First-principles data

transition-state theory on r²SCAN+rVV10 predicts that trimethylaluminium adsorbed on a-SiO2 with a surface OH coverage of 4.1 per nm² (1.45 nm² slab cell, gas phase at 10 Pa) (remark: not checked against measurements; one patch of a glass that a learned potential made; the slab has a lower form) has a log10 of the equilibrium fractional coverage by the intact molecule, ignoring reactions (250 °C) of -3.7.

transition-state theory on optB88-vdW//r²SCAN+rVV10 gives Mo(C6H6)2 adsorbed on a full inhibitor layer of acetylacetone (enol) (bound by Hacac → C5H7O2* + ½ H2; 2.7 per nm²), less one molecule per cell, on bare W(110) (1.48 nm² cell, gas at 10 Pa) (remark: not checked against measurements; a structure isn't fully relaxed; with estimated vibrations) a log10 of the equilibrium fractional coverage by the intact molecule, ignoring reactions (250 °C) of 0.0.

transition-state theory on HSE06-D3(BJ)//r²SCAN+rVV10 gives tetrakis(dimethylamido)titanium adsorbed on a full inhibitor layer of acetylacetone (enol) (bound by Hacac + NH2* → C5H7O2* + NH3; 3.4 per nm²) on a-Si3N4 with 4.3 NH2/nm² and 4.3 NH/nm² (1.16 nm² slab cell, gas phase at 10 Pa) (remark: not checked against measurements; one patch of a glass that a learned potential made; the slab has a lower form; with estimated vibrations) a log10 of the equilibrium fractional coverage by the intact molecule, ignoring reactions (250 °C) of -8.5.

transition-state theory on r²SCAN+rVV10 predicts that tetrakis(dimethylamido)hafnium adsorbed on a full inhibitor layer of trimethylamine (bound by NMe3 → C3H8N* + ½ H2; 3.2 per nm²), less one molecule per cell, on clean (0001) facet of Ru (1.57 nm² slab cell, gas phase at 10 Pa) (remark: not checked against measurements; with estimated vibrations) has a log10 of the equilibrium fractional coverage by the intact molecule, ignoring reactions (250 °C) of -5.6.